DFT results

We ran MACE-MPA-0 (machine-learned potential) on tetragonal Hf₂AgCu (space group P4mm) and found that its formation energy per atom is -0.14 eV per atom. When tetragonal Mg₄HgSeTe₄ (space group I4̄) is calculated with PBEsol, the elastic-constant Debye temperature TD is 174.4 K. We ran PET-MAD-S 1.6 (machine-learned potential) on Re substituting for Mo (8-fold site) in Mo5Ge3C (space group P63/mcm) (1 in 20) and found that its ΔE_sub is 0.64 eV. We ran PET-OMat-S (machine-learned potential) on a neutral Ta vacancy defect in rhombohedral Be₁₇Ta₂ (space group R3̄m) (beryllium-rich, 38 atoms/cell) and found that its defect formation enthalpy ΔHf is 1.47 eV.